crystal	case	functional	remark	H − H(separated reactants) at 298 K [kJ mol⁻¹]
product complex of the gas-phase silylation Rh(C2H4)2(acac) + Si2H6 → Rh(C2H4)2(SiH3) + SiH3OC(CH3)(CHC(CH3)(O))	singlet; acac: acetylacetonate	PBE0-D3(BJ)//ωB97X-D3(BJ)	not checked against measurements	-124.5
the product complex of the gas-phase protolysis Ir(acac)(cod) + CH3OH → Ir(CH3O)(cod) + Hacac	singlet; Hacac: acetylacetone (enol), acac: acetylacetonate, cod: 1,5-cyclooctadiene	PBE0-D3(BJ)//ωB97X-D3(BJ)	not checked against measurements	58.3
pre-reactive complex for the protonolysis reaction PtCl2(CO)2 + CH3OH → Pt(CH3O)Cl(CO)2 + HCl in the gas phase	in the singlet electronic state	PBE0-D3(BJ)//ωB97X-D3(BJ)	not checked against measurements	-23.2
the reactant complex of the gas-phase insertion MoH2Cp2 + SiCl2 → MoH(SiHCl2)Cp2	singlet	r2SCAN-D4//ωB97X-D3(BJ)	not checked against measurements	-72.0
pre-reactive complex for the protonolysis reaction TiI4 + H2O2 → Ti(OOH)I3 + HI in the gas phase	in the singlet electronic state	r2SCAN-D4//ωB97X-D3(BJ)	not checked against measurements	-31.4
prereaction complex for CH3CH2SH(g) + Si(OH)(OSiH3)3(g) → H2O(g) + Si(OSiH3)3(SCH2CH3)(g)	singlet; second reactant: a molecular model of a lone silanol; surface modeled: silica	PBE0-D3(BJ)//ωB97X-D3(BJ)	not checked against measurements	-31.2
an intermediate of the gas-phase ligand exchange CoCp2 + AlCl3 → CoCpCl + AlCpCl2	doublet, with both the old and the new bonds	ωB97M-V//ωB97X-D3(BJ)	not checked against measurements	-49.3
reactant complex of the gas-phase insertion Pt(CH3)3Cp + SiH2 → Pt(SiH2CH3)(CH3)2Cp	in the singlet electronic state	PW6B95-D3(BJ)//ωB97X-D3(BJ)	not checked against measurements	-35.5
prereaction complex for MoOF4(g) + SiCl(OSiH3)3(g) → MoOClF3(g) + SiF(OSiH3)3(g)	singlet; second reactant: a molecular model of a chloride; surface modeled: silica	PW6B95-D3(BJ)//ωB97X-D3(BJ)	not checked against measurements	-56.4
ligand-exchange intermediate for MoCl4(g) + AlH3(g) → MoHCl3(g) + AlH2Cl(g)	triplet state, old and new bonds both present	PW6B95-D3(BJ)//ωB97X-D3(BJ)	not checked against measurements	-116.2
pre-reactive complex for the protonolysis reaction RuOF4 + N2H4 → RuO(NH2NH)F3 + HF in the gas phase	in the singlet electronic state	r2SCAN-D4//ωB97X-D3(BJ)	not checked against measurements; spin-contaminated	-116.3
an intermediate of the gas-phase silylation Ir(CH2CHCHCH2)Cp + SiH4 → Ir(CH2CHCHCH2)(SiH3) + CpH	singlet, whose only reacting bonds are the old Ir-C and the new Ir-Si	PBE0-D3(BJ)//ωB97X-D3(BJ)	not checked against measurements	-61.7